Calculated properties

| formula | space group | functional | density of states N(E) averaged over approximately E$_{F}$ ± 0.2 eV [states/eV per atom] |
|---|---|---|---|
| PdCo$_{2}$Ge$_{2}$ | P4/mbm | DFT-LDA | 0.583 |